Simulation summary

When cubic AuAgCuZn in F-43m, #216 is calculated with SCAN+rVV10, the density of states within about 0.2 eV of the Fermi energy is 0.270 states/eV per atom and the average Fermi velocity is 12.86 10⁵ m/s.

We ran HSE12s on cubic MgTiPtIr in F-43m, #216 and found that its density of states within about 0.2 eV of the Fermi energy is 0.529 states/eV per atom and its average Fermi velocity is 5.419 10⁵ m/s.

We ran r2SCAN+D3(BJ) on laitakarite (Bi4Se2S) (pressure: 1.5 GPa) and found that its density of states within about 0.2 eV of the Fermi energy is 0.081 states/eV per atom.

When anti-CdI2-type Ti2O in P-3m1 is calculated with GFN1-xTB (tight binding), the density of states within about 0.2 eV of the Fermi energy is 2.302 states/eV per atom and the average Fermi velocity is 0.797 10⁵ m/s.

We ran LDA on orthorhombic HfZrNi4B4 in Cmmm, #65 ([001]–[010] shear strain: +3.6%) and found that its density of states within about 0.2 eV of the Fermi energy is 0.546 states/eV per atom.

We ran r²SCAN on tetragonal Zn9Li in P4/mmm, #123 and found that its density of states within about 0.2 eV of the Fermi energy is 0.286 states/eV per atom.

When cubic HfRu3N4 in Pm-3m, #221 is calculated with LDA, the density of states within about 0.2 eV of the Fermi energy is 1.200 states/eV per atom, the spin polarization around the Fermi energy is 5.31 % and the maximum local spin moment is 0.303 μB.

We ran r2SCAN+rVV10 on tetragonal platinum monogermanide in P4/nmm, #129 and found that its density of states within about 0.2 eV of the Fermi energy is 0.140 states/eV per atom.